DFT results

Formula & Space group & Case & Theory & Remark & Density of states within about 0.4 eV of the Fermi level [states/eV per atom] \\
\hline
Ni3 Pd1 Pt4 Si4 & I-42m, No. 121 & - & mBEEF & - & 0.170 \\
Mg1 O4 Ru1 & P2/c, No. 13 & - & DFT (r2SCAN) & - & 0.609 \\
In3 N2 P1 & P3m1, No. 156 & +3% strain along the [11-20] axis, no transverse cell relaxation & DFT (LDA) & - & 0.075 \\
CaIn2Zn3 & P4/mmm & - & DFT (LDA) & doubtful & 0.375 \\